First-principles data

formula & symmetry & case & method & conduction-band effective mass [m_0] \\
\hline
HfSnGeSiO$_8$ & P2 & - & r2SCAN & 0.34 \\
Hf$_3$La$_4$O$_{12}$ & R$\bar{3}$ & - & PBEsol & 1.47 \\
ZrMo2O8 & P-3m1 & sheet, 1 layer & PBE+D3(BJ) & 0.67 \\
ordered InAl$_{0.5}$Ga$_{0.5}$S$_3$ & R3 & - & PBE & 0.09 \\
ordered Mg$_{0.25}$Cd$_{0.5}$Zn$_{0.25}$Te & I$\bar{4}$ & - & PBEsol & 0.09 \\
3R-WS2 & R3m & sheet, 2 layers & PBE+D3(BJ) & 0.64 \\
ZnCd$_2$Te$_3$ & Pm & - & LDA & 0.05 \\
orthorhombic GeS & Pnma & - & r2SCAN & 0.26 \\